Calculated properties

Q: What does HSE06 give for a (100)-oriented YFeB surface in P4/nmm (t_film = 3.5 Å)?
A: The net magnetization is 0.67 Bohr magnetons per atom.

Q: What does MS0 give for a (11-20)-oriented Cs2NaMnH6 surface in P-3m1 (t_film = 12.4 Å)?
A: The net magnetization is 0.20 Bohr magnetons per atom.

Q: What does HISS give for the (11-20) surface of MnFe2Ni in R-3m (3.6 Å film)?
A: The net magnetization is 2.76 Bohr magnetons per atom.

Task: estimate the r2SCAN result for a (100)-oriented EuZnSbF surface in P4/nmm (t_film = 8.5 Å).
Answer: net magnetization 1.75 Bohr magnetons per atom

Q: What does AM05 give for a (100)-oriented FePtCu surface in Imm2 (t_film = 5.4 Å)?
A: The net magnetization is 1.11 Bohr magnetons per atom.

Q: What does WC give for a (110)-oriented ScVFe2 surface in P4/mmm (t_film = 4.1 Å) (remark: doubtful)?
A: The net magnetization is 0.38 Bohr magnetons per atom.

Q: What does LDA+U give for a (111) film of Cs2MnBr6 (about 12 Å thick (on the ordered crystal's own axes), with Tl for the outermost Cs)?
A: The net magnetization is 0.33 Bohr magnetons per atom.

Q: What does r2SCAN give for GdYCuO4 in Cmcm?
A: The net magnetization is 1.00 Bohr magnetons per atom.

Q: What does r2SCAN give for the (110) surface of Tl2RuCl2Br4 in C2/m (5.7 Å film)?
A: The net magnetization is 0.22 Bohr magnetons per atom.

Task: estimate the r2SCAN result for the (100) surface of CsCaMnCl6 in C2 (13.8 Å film).
Answer: net magnetization 0.44 Bohr magnetons per atom

Q: What does PBEsol+SOC give for a slab model of the (001) surface of yttria (thickness ≈ 13 Å, Gd substituted for the outermost Y)?
A: The net magnetization is 0.70 Bohr magnetons per atom.

Task: estimate the r2SCAN+D3(BJ) result for blossite (copper pyrovanadate) (remark: not the ground state).
Answer: net magnetization 0.18 Bohr magnetons per atom

Q: What does PBEsol give for FeCo8 in I4/mmm?
A: The net magnetization is 1.72 Bohr magnetons per atom.

Q: What does HISS give for FeCo4Ni4 in I4/mmm?
A: The net magnetization is 1.50 Bohr magnetons per atom.

Q: What does PBEsol give for FePt4 in R-3m?
A: The net magnetization is 0.71 Bohr magnetons per atom.

Task: estimate the r2SCAN result for the (11-20) surface of Mn3Fe5 in R-3m (4.8 Å film) (remark: doubtful: the cells may be in different spin or electronic states, so their differences needn't come from the stated change).
Answer: net magnetization 2.59 Bohr magnetons per atom

Task: estimate the PBEsol result for Co2Pt2Rh3 in Cm.
Answer: net magnetization 0.61 Bohr magnetons per atom

Task: estimate the HSE06 result for Nd2CuZn4Ga3 in P-4m2.
Answer: net magnetization 0.63 Bohr magnetons per atom

Task: estimate the HSE06+D3(BJ) result for PtV2Se6 in C2/m.
Answer: net magnetization 0.27 Bohr magnetons per atom

Task: estimate the r2SCAN+rVV10 result for a (11-20)-oriented BaScIrO6 surface in P312 (t_film = 8.0 Å).
Answer: net magnetization 0.07 Bohr magnetons per atom

Task: estimate the HISS result for a (010)-oriented FeGeOS surface in P2_12_12_1 (t_film = 7.2 Å).
Answer: net magnetization 0.75 Bohr magnetons per atom

Task: estimate the PBEsol result for a (11-20)-oriented Ta2MoCrN4 surface in P-6m2 (t_film = 5.7 Å) (remark: doubtful).
Answer: net magnetization 0.01 Bohr magnetons per atom

Task: estimate the r2SCAN result for TiTaO4 in P21/c.
Answer: net magnetization 0.17 Bohr magnetons per atom

Q: What does PBEsol give for the (100) surface of Fe5Ni7 in C2/m (15.8 Å film)?
A: The net magnetization is 1.51 Bohr magnetons per atom.

Q: What does PBEsol give for the (100) surface of UVC2 in Pnma (11.0 Å film)?
A: The net magnetization is 0.18 Bohr magnetons per atom.

Task: estimate the PBEsol result for a (100)-oriented praseodymium tetraboride surface in P4/mbm (t_film = 7.1 Å).
Answer: net magnetization 0.40 Bohr magnetons per atom

Q: What does WC give for KLiTiCrSe4 in P2/m?
A: The net magnetization is 0.50 Bohr magnetons per atom.

Task: estimate the SCAN+rVV10 result for a (001)-oriented copper(II) hexafluorozirconate surface in C2/m (t_film = 12.4 Å).
Answer: net magnetization 0.12 Bohr magnetons per atom

Q: What does PBEsol give for a (11-20)-oriented CeGa2 surface in P6/mmm (t_film = 4.2 Å)?
A: The net magnetization is 0.52 Bohr magnetons per atom.

Task: estimate the PBEsol+SOC result for vanadium dioxide in Cmcm.
Answer: net magnetization 0.33 Bohr magnetons per atom

Q: What does LDA give for a (10-10)-oriented Mg2FeGa3 surface in P6_3/mmc (t_film = 4.5 Å)?
A: The net magnetization is 0.31 Bohr magnetons per atom.

Task: estimate the r2SCAN result for a (001)-oriented Cr2Rh5 surface in C2/c (t_film = 10.1 Å) (remark: doubtful).
Answer: net magnetization 0.45 Bohr magnetons per atom